First-principles data

r2SCAN+SOC gives Ti3GaN(100) surface (P4/mbm) (5.7 Å film) a mean density of states in a window of roughly ±0.2 eV centred on E_F of 1.026 states/eV per atom.
HSE06 gives a (110) slab of potassium hexabromoosmate (K2OsBr6) (C2/m) (11.7 Å film) a surface formation energy of 0.05 J/m^2.
r2SCAN+SOC predicts that the Ga_i (q = 0) defect in Sr2Ag3GaAl4 (P-4m2) (30-atom cell, from the pure elements) (remark: doubtful: it includes the strain energy of another functional's geometry) has a defect formation enthalpy ΔH_f of 0.93 eV.
AM05 gives Ba3GeO (Pm-3m) a cell volume per atom of 30.7 Å³/atom.
MS-B86bl predicts that Sc5SiS4 (I4/m) has a mean density of states in a window of roughly ±0.4 eV centred on E_F of 0.411 states/eV per atom.
LDA gives ordered HfSe0.75S0.25Te (Cm) (remark: doubtful: it includes the strain energy of another functional's geometry) an enthalpy of mixing ΔH_mix from the P2/m end members HfSTe and HfSeTe of 1.014 meV atom⁻¹.
r²SCAN predicts that HNiOCl(010) surface (R3m) (8.1 Å film) has a surface formation energy of 0.44 J/m^2.
HISS gives a film with its surfaces parallel to the (10-11) planes of La3Y2 (about 9 Å thick ({733} on the underlying cubic axes), with Lu for the outermost Y) a mean density of states in a window of roughly ±0.2 eV centred on E_F of 1.170 states/eV per atom.
HSE06 gives a (001) slab of bismuth orthoborate (BiBO3) (P21/c) (7.9 Å film) an electron affinity χ of 1.93 eV.
r²SCAN predicts that the (100) surface of Ag4Al3 (Immm) (6.1 Å film) has a theoretical E_gap of 0.00 eV.
r²SCAN gives the (100) surface of In2AlNAs2 (I-4m2) (4.0 Å film) an IP of 4.92 eV.
mBEEF gives Hf2Sn(001) surface (I4/mmm) (4.8 Å film) a surface formation energy of 2.40 J/m^2.
PBEsol gives the (010) surface of Sc5HfZn6 (Cmmm) (14.0 Å film) a mean density of states in a window of roughly ±0.2 eV centred on E_F of 1.099 states/eV per atom.
rVV10 predicts that the Cl_I defect (1-fold site) in tellurium tetraiodide (TeI4) (P-1) (1 in 24) has a lattice parameter along the a axis of 7.119 Å, a lattice parameter b of 7.245 Å, a length of lattice vector c of 8.432 Å, an average nearest-neighbor distance at the doped site of 2.479 Å and an atomic volume change ΔΩ/Ω_0 of -0.788 %.
HSE06 gives FeIr5(010) surface (Cm) (8.1 Å film) a mean density of states in a window of roughly ±0.2 eV centred on E_F of 0.620 states/eV per atom, a DOS spin polarization near E_F of 2.82 % and a maximum site-projected spin moment of 3.672 Bohr magnetons.
PBEsol gives the V_Te (q = 0) defect (site 1 of 2) in Rh2Te (P31m) (27-atom cell) a mean density of states in a window of roughly ±0.4 eV centred on E_F of 1.015 states/eV per atom.